First-principles data

harmonic transition-state theory on rev-vdW-DF2 run on reaction CCN* → CN* + C* on Si-terminated C54-TiSi2(111) (remark: this method missed its lab check on barriers; the surface itself rearranges) finished: log10(kf/s⁻¹) at 200 °C = 3.4, log10(kf/s⁻¹) at 300 °C = 5.2, log10(kf/s⁻¹) at 400 °C = 6.5, log10(k_rev/s⁻¹) at 300 °C, per site at unit coverages = 8.8
r2SCAN on r2SCAN+rVV10 geometries run on 2H-MoSe2 (P63/mmc) substitutionally doped with arsenic to 6.7×10²⁰ cm⁻³ (2.08% of the selenium sites), bulk layered crystal, periodic array of neutral dopants, at the undoped r2SCAN+rVV10 lattice, no spin-orbit coupling (remark: not checked against measurements) finished: energy of the conduction valley at 0.25 of the way from K to H relative to the band edge (undoped host) = 0.179 eV, change on doping in the energy of the conduction valley at 0.25 of the way from K to H relative to the band edge = -0.006 eV, depth of the valence valley at K below the valence band edge (undoped host) = 0.323 eV, change on doping in the depth of the valence valley at K below the valence band edge = -0.022 eV
ωB97M-V//r2SCAN+rVV10 run on a-Si3N4 surface bearing 4.3 NH2 groups and 4.3 NH groups per nm², reaction [C2F3O2]* + Ru(EtCp)2 → EtCp* + [C2F3O2]Ru(EtCp) (Ru(EtCp)2 = bis(ethylcyclopentadienyl)ruthenium) at a full inhibitor layer of CF3COOH (bound by CF3COOH + NH2* → C2O2F3* + NH3; 3.4 per nm²), 1.16 nm² cell (remark: not checked against measurements; a structure isn't fully relaxed; from a constrained structure, not a true saddle; its edge-sharing tetrahedra may be unusually reactive; one patch of a glass that a learned potential made; other bonds change too; the slab has a lower form) finished: apparent activation energy relative to the separated reactants = 5.86 eV, activation energy from the adsorbed state = 6.68 eV
HSE06 ΔSCF on r2SCAN geometries run on non-crystalline InGaZnO4 formed by cooling at 270 kelvin per picosecond, O atom (of a hydroxyl; neighbours Zn at 1.96 Å (which has 4 O), Zn at 1.99 Å (4 O), Zn at 2.16 Å (5 O); H at 0.990 Å; 0.99 Å from the defect) at an O vacancy holding two H (charge +2; as one H on metal and a hydroxyl; the missing O was bonded to 2 Ga and 1 Zn; nearest metals Ga at 1.8 Å, Zn at 1.9 Å, Ga at 2.4 Å, In at 2.8 Å and Zn at 3.6 Å) (remark: a learned potential made the glass; includes a lasting rearrangement of the glass; without the cell's charged background, about 0.2 eV higher per unit of positive charge) finished: O 1s BE shift vs. mean O BE of the defect-free film = 2.07 eV
rev-vdW-DF2 run on H(ads) on Mo(110) with an existing CH2CHCHCH2 coverage of 1.8 nm⁻², 1.12 nm² cell (remark: this method missed its lab check on clean surfaces) finished: reaction energy of formation from gaseous H2 = -0.82 eV, adsorption energy difference from the bare surface (positive if weaker) = -0.12 eV
rev-vdW-DF2 run on WOF3 in P2_12_12_1 (remark: not checked against measurements; open d shells are described poorly without a U) finished: ΔHf(298 K), harmonic, vs. W(s), O2(g, 1 bar) and F2(g, 1 bar) = -2.509 eV per atom
HSE06 ΔSCF on r2SCAN+rVV10 geometries run on OH-terminated amorphous HfO2 (6.7 OH nm⁻²), N atom (bonded to 3 C; one of 2 alike) of intact adsorbed 1,3-dimethylimidazol-2-ylidene, coverage 0.84 per nm² (remark: not checked against measurements; one small patch, and a learned potential made the glass) finished: core-level N 1s binding-energy shift (relative to N bonded to 3 C in gaseous IMe) = -0.09 eV
r2SCAN+rVV10 run on one Na atom on a free-standing 1H-MoS2 sheet with an O impurity on one S site of the upper surface, at the transition state for passing through finished: minimum Na–S separation = 2.42 Å, structural deformation energy of the sheet = 6.92 eV
r²SCAN run on 4H-SiC in P6_3mc, oxygen-for-carbon substitution neighboring a silicon-site vacancy, on the hexagonal site of C and the quasi-cubic site of Si, net spin 1 μB at charge -1 and 0 μB at charge -2 (remark: the carrier changes its orbital on the way; such barriers missed their lab check, and real ones can be far lower) finished: classical electron trapping barrier from configuration-coordinate potential energy curves, defect charge -1 before capture = 0.05 eV, Marcus barrier height for electron trapping at the defect with charge -1 = 0.07 eV, hole capture barrier from Marcus theory (initial charge state -2) = 2.16 eV
LDA run on Ca/Ge co-substituted wurtzite GaN with cation-site fractions of 16.7% Ca and 16.7% Ge, stress-free, one quasi-random Ga32Ca8Ge8N48 cell (remark: not checked against measurements) finished: √(C33^D/ρ) = 7.25 km/s
r²SCAN run on an interstitial O2 molecule in amorphous In-Zn oxide (In:Zn = 1:3), charge -1, as a superoxide ion, with O bonded to In at 2.23 Å, and O bonded to Zn at 2.02 Å, Zn at 2.25 Å (remark: a learned potential made the glass) finished: d(O–O) = 1.339 Å, highest local vibrational mode frequency of the defect (harmonic, frozen host) = 1100 cm⁻¹, mean Bader charge on those oxygen atoms = -0.43 e
detailed balance with unit sticking on optB88-vdW//rev-vdW-DF2 run on cyclo[C(CHCH3)CHCHCHCH] adsorbed on Ru(0001) (remark: the same calculation in rev-vdW-DF2 missed its lab check on binding energies) finished: lg(k_des/s⁻¹) at T = 200 °C = -18.9, lg(k_des/s⁻¹) at T = 300 °C = -12.3, lg(k_des/s⁻¹) at T = 400 °C = -7.7
ωB97M-V/SMD//B3LYP-D4 run on aqueous-phase scission of the molybdenum–oxygen bond in MoO2(OH)-OMoO2OH (a molecular model for MoO3) by H2SO4, 3 further explicit waters, etchant at 1 mol/L, its parts already together, a path on which the metal first binds the new group (remark: this method missed its lab check; rough, as its top isn't a saddle; the metal has fewer neighbors than in many solids, so may react far more easily than its film; the metal may hold too few waters; ωB97M-V's barriers on metals are below measured ones; forms with a further bridge, which can be much lower, were left out) finished: ΔE‡_elec(gas) contribution to ΔG‡ (25 °C) = 170.0 kJ mol⁻¹, implicit solvation term in ΔG‡ (25 °C) = -104.0 kJ mol⁻¹, zero-point energy contribution to the Gibbs free energy of activation at 25 °C = -10.1 kJ mol⁻¹, finite-temperature enthalpy correction to the Gibbs free energy barrier (without ZPVE) at 25 °C = 2.8 kJ mol⁻¹, contribution of the entropy of activation to ΔG‡ at 25 °C (−TΔS‡) = -8.6 kJ mol⁻¹
r2SCAN+rVV10 with HSE06 band edges run on rhombohedral Bi2Te3 in R-3m, boron-for-bismuth substitution (remark: a further charge may be stable; this method missed its lab check) finished: single stable charge state of the dopant = 0.00 e
a collision-limit estimate on CCSD(T)//PBE0-D3(BJ) run on gas-phase reaction Zr(SiH3)(NMe2)3 → Zr(SiH3)(NMe2)2 + NMe2 (remark: not checked against measurements) finished: log10 of an upper bound on the high-pressure rate constant in s⁻¹ at 200 °C = -23.5, log10 of an upper bound on the high-pressure rate constant in s⁻¹ at 300 °C = -15.8, log10 of an upper bound on the high-pressure rate constant in s⁻¹ at 400 °C = -10.4
PBE0-D3(BJ) run on gaseous PtMe2(cod), cod: 1,5-cyclooctadiene finished: shortest Pt-C distance, centre to ligand = 2.052 Å, longest Pt–C distance from central atom to ligand = 2.224 Å, IAO partial charge of the central Pt atom = 0.76 e, q(Pt) of the central atom from Bader analysis = 0.41 e
GGA-PBEsol run on perovskite-structured SrHfO3, stress-free, space group Pnma, pseudocubic axes a ≤ b ≤ c (remark: the same calculation in r2SCAN+rVV10 missed its lab check) finished: soft-mode frequency (E ∥ a) = 123 cm⁻¹, frequency of the b-polarised soft phonon = 132 cm⁻¹, polar soft-mode frequency ωSM along c = 132 cm⁻¹, soft-mode share of the a-axis lattice permittivity = 0.26, proportion of the ionic dielectric response along b arising from the soft phonon = 0.11, fraction of the c-axis ionic permittivity due to the soft mode = 0.11
vdW-DF2 run on ZrCp(NMe2)3 adsorbed on TiN(111), with a full layer of O in the places of the next N, coverage 0.68 per nm², intact (remark: not checked against measurements; an idealized termination; a bond of the surface opens) finished: ΔE_ads (negative means binding) = -2.32 eV
ωB97M-V/C-PCM//B3LYP-D4 run on Si–H bond cleavage in SiH(SiH3)2-H (Si cluster model) by H2O in aqueous solution, 3 further explicit waters, in pure water, an alternative to the lowest path found, direct path with no adduct (remark: this method missed its lab check) finished: overall free-energy barrier ΔG‡ (25 °C, largest climb from the reactants or any earlier minimum) = 138.4 kJ mol⁻¹
PBE0-D3(BJ)//ωB97X-D3(BJ) run on reaction C6F14(g) + e⁻ → CF3CFCF2CF2CF2CF3(g) + F⁻(g), parent molecule: perfluorohexane (remark: not checked against measurements) finished: thermodynamic threshold energy at 0 K = 1.47 eV
PBEsol (partly with r2SCAN force constants) + T-matrix and Boltzmann transport run on zinc-blende Ge0.5Si0.5 in F-43m, tantalum-for-germanium substitution, ordered model, charge -1, 2 unpaired electrons, no free-carrier scattering, 1e20 defects/cm³, 300 K, relaxation-time approximation (remark: the same calculation in r2SCAN missed its lab check on dopants that give free carriers; leaves out scattering by the defect's spin or reorientation; from a small supercell, whose images affect the defect strongly; the real, disordered material conducts heat much less well) finished: frequency below which phonons carry 50% of the heat = 1.2 THz, phonon mean-free-path threshold below which 50% of heat conduction occurs = 680 nm
optB86b-vdW run on a 3-layer stack of α-In2Se3 (fourfold side down) in AbBcA BaAcB AbBcA stacking, sites lettered from the bottom, anions in capitals (remark: not checked against measurements; rough, as the gap is nearly or fully closed) finished: E_VBM − E_vac (top side) = -6.444 eV, CBM energy referenced to the top-surface vacuum level = -6.521 eV
B2GP-PLYP-D3(BJ)//ωB97X-D3(BJ) run on the gas-phase dissociative ionization e⁻ + Ni(CO)2(PH3) → Ni(CO)(PH3) + CO⁺ + 2 e⁻ (remark: not checked against measurements) finished: thermodynamic threshold energy at 0 K = 15.87 eV
harmonic transition-state theory on rev-vdW-DF2 run on AlHF2* → AlF2* + H* on Al/Ni-terminated NiAl(110) (remark: this method missed its lab check on barriers) finished: log10(kf/s⁻¹) at 200 °C = 13.0, log10(kf/s⁻¹) at 300 °C = 13.1, log10(kf/s⁻¹) at 400 °C = 13.1, log10(k_rev/s⁻¹) at 300 °C, per site at unit coverages = 11.6, reactive sticking coefficient at 300 °C (log10) = 0.0